PbGeO4 [I41md] was studied in PBEsol, where its Γ-point frequency of the computational cell's topmost phonon branch equals 729.4 cm⁻¹.
Within PBEsol, Zn4Te3S [P-43m] is found to have a Γ-point frequency of the computational cell's topmost phonon branch of 260.9 cm⁻¹ and a mixing enthalpy with respect to F4̄3m ZnTe and F4̄3m ZnS of 42.97 meV/atom.
Within PBEsol, Mg1 S2 Zn1 [P4̄m2] is found to have a Γ-point frequency of the computational cell's topmost phonon branch of 355.8 cm⁻¹ and a mixing enthalpy with respect to F4̄3m ZnS and F4̄3m MgS of 14.82 meV/atom.
layered alpha-lithium aluminate was studied in PBEsol, where its Γ-point frequency of the computational cell's topmost phonon branch equals 714.3 cm⁻¹.
Within PBEsol, aluminum (Al) is found to have a Γ-point frequency of the computational cell's topmost phonon branch of 328.6 cm⁻¹.
bcc barium was studied in PBEsol, where its Γ-point frequency of the computational cell's topmost phonon branch equals 74.70 cm⁻¹, its polycrystalline Poisson's ratio ν (Hill average) equals 0.222, its polycrystalline longitudinal elastic wave velocity v_l equals 2.122 km s⁻¹, its transverse wave speed c_T in a polycrystalline solid equals 1.269 km s⁻¹ and its Debye characteristic temperature from elastic data equals 107.9 K. When Ba (Im-3m) is measured, the Poisson's ratio is 0.28 (bcc), the longitudinal speed of sound is 2080 m/s (295 K), the transverse speed of sound is 1160 m/s, or 1.16 km/s (W type (bcc)) and the Debye temperature is 110 K (approximate value).
Within PBEsol, NaLiS [Imm2] is found to have a Γ-point frequency of the computational cell's topmost phonon branch of 328.2 cm⁻¹ and a mixing enthalpy with respect to Fm3̄m Li₂S and Fm3̄m Na₂S of 74.52 meV/atom.
Al1 In3 P4 [P4̄3m] was studied in PBEsol, where its Γ-point frequency of the computational cell's topmost phonon branch equals 393.3 cm⁻¹ and its mixing enthalpy with respect to F4̄3m InP and F4̄3m AlP equals 7.447 meV/atom.
In3 Sn1 [I4/mmm] was studied in PBE+D3(BJ), where its Γ-point frequency of the computational cell's topmost phonon branch equals 107.2 cm⁻¹.
Li [Im-3m] was studied in PBEsol, where its Γ-point frequency of the computational cell's topmost phonon branch equals 337.1 cm⁻¹ and its polycrystalline Poisson's ratio ν (Hill average) equals 0.365. In the lab, Li (Im-3m) shows a Poisson's ratio of 0.362 (bcc, 298 K, annealed).
Within PBEsol, A15 Nb₃Pb is found to have a Γ-point frequency of the computational cell's topmost phonon branch of 189.7 cm⁻¹.
Within LDA, Ba2 Cl3 F1 [Pn3̄m] is found to have a Γ-point frequency of the computational cell's topmost phonon branch of 217.6 cm⁻¹.